Relaxed structures from a DFT study of the aqueous oxidation of the Ge-Si bond of GeH(SiH3)2-SiH3 (a cluster model of SiGe) by H2O2 with NH3; 3 further explicit waters, its parts already together, multistep oxidation

They can include metastable forms and fragments. Learned potentials proposed many of the starting structures.

The reactants' complex (1 Ge, 21 H, 1 N, 5 O and 3 Si atoms, singlet), relaxed in B3LYP-D4 in a continuum of water:
31
pbc="F F F"
Si 0.065 3.157 -0.819
Ge 1.664 1.379 -0.781
Si 3.461 1.889 -2.276
Si 2.529 1.064 1.426
O -2.53 -0.302 1.063
O -1.267 0.099 1.633
N -2.204 0.102 -1.535
O -3.254 -2.877 1.591
O -0.959 -4.208 0.981
O 0.435 -1.863 0.956
H -0.525 3.297 -2.176
H 0.739 4.434 -0.465
H -1.033 2.918 0.151
H 0.988 0.078 -1.271
H 4.471 0.798 -2.28
H 2.96 2.071 -3.664
H 4.129 3.146 -1.849
H 3.385 -0.149 1.488
H 1.441 0.938 2.427
H 3.362 2.242 1.786
H -2.985 -1.935 1.437
H -2.734 -0.585 -2.078
H -1.222 -0.005 -1.8
H -2.411 -0.122 0.05
H -2.502 1.025 -1.86
H -3.522 -2.915 2.521
H -0.654 -0.654 1.396
H -1.823 -3.808 1.259
H -0.694 -4.781 1.716
H 0.708 -1.685 0.043
H -0.015 -2.745 0.932

The products' complex (1 Ge, 21 H, 1 N, 5 O and 3 Si atoms, singlet), relaxed in B3LYP-D4 in a continuum of water:
31
pbc="F F F"
Si -1.995 -2.299 -1.385
Ge 0.157 -1.402 -1.964
Si 1.989 -2.489 -0.857
Si 2.899 0.961 1.065
O -0.372 -0.722 2.068
O 1.317 0.831 0.77
N -0.427 2.808 1.117
O 0.202 0.383 -1.554
O -2.034 1.722 -0.991
O -2.842 0.352 1.352
H -2.175 -3.592 -2.099
H -2.087 -2.548 0.074
H -3.079 -1.37 -1.794
H 0.343 -1.424 -3.499
H 3.236 -1.698 -1.014
H 1.694 -2.647 0.589
H 2.189 -3.835 -1.455
H 3.218 2.166 1.892
H 3.443 -0.217 1.806
H 3.707 1.083 -0.187
H 0.314 -0.177 1.577
H -0.009 3.739 1.03
H 0.327 2.044 1.026
H -1.12 2.658 0.358
H -1.245 1.204 -1.316
H -0.281 -1.62 1.717
H 0.667 0.547 -0.673
H -2.498 2.044 -1.777
H -0.897 2.736 2.025
H -1.975 -0.046 1.597
H -2.667 0.807 0.503

An intermediate (1 Ge, 21 H, 1 N, 5 O and 3 Si atoms, singlet), relaxed in B3LYP-D4 in a continuum of water:
31
pbc="F F F"
Si 2.818 -0.082 -1.444
Ge 2.243 -1 0.693
Si 2.585 0.724 2.313
Si 0.076 -2.023 0.528
O -0.797 -0.333 1.16
O -0.583 -0.05 2.564
N -0.449 1.999 -0.216
O -3.368 -0.007 0.54
O -3.293 -0.26 -2.173
O -1.038 1.138 -2.831
H 2.547 -1.056 -2.538
H 4.254 0.302 -1.531
H 2.013 1.137 -1.725
H 3.332 -2.077 0.966
H 2.352 0.25 3.703
H 1.706 1.895 2.057
H 3.992 1.216 2.25
H -0.518 -2.633 1.762
H 0.636 -3.343 -0.044
H -0.76 -1.684 -0.666
H 0.487 2.405 -0.125
H -0.631 1.747 -1.217
H -0.523 1.118 0.368
H -1.142 2.684 0.1
H -0.865 -0.879 2.994
H -3.899 -0.686 0.982
H -2.426 -0.175 0.831
H -3.347 -0.214 -1.183
H -3.215 -1.205 -2.376
H -0.352 0.51 -3.104
H -1.837 0.581 -2.64

An intermediate (1 Ge, 21 H, 1 N, 5 O and 3 Si atoms, singlet), relaxed in B3LYP-D4 in a continuum of water:
31
pbc="F F F"
Si 3.02 1.577 1.935
Ge 0.672 1.032 2.157
Si -0.094 3.255 1.578
Si 0.459 1.336 -2.458
O 0.425 -1.192 -2.156
O -0.441 -0.033 -2.014
N -2.041 -0.457 0.348
O -1.469 -3.231 0.36
O -1.371 -3.346 -2.367
O 0.968 -1.874 0.303
H 3.909 0.492 2.461
H 3.415 1.73 0.5
H 3.519 2.825 2.6
H 0.611 1.251 3.733
H 0.177 3.573 0.141
H 0.479 4.413 2.337
H -1.578 3.408 1.725
H 1.606 1.5 -1.542
H 0.92 1.184 -3.855
H -0.536 2.419 -2.319
H 0.661 -1.414 -1.189
H -1.365 -0.05 1.027
H -2.055 -1.49 0.472
H -2.973 -0.053 0.482
H -1.678 -0.247 -0.599
H -1.522 -3.41 -0.613
H -1.795 -4.026 0.807
H -2.191 -3.069 -2.803
H -0.771 -2.569 -2.43
H 0.852 -1.088 0.89
H 0.19 -2.446 0.49
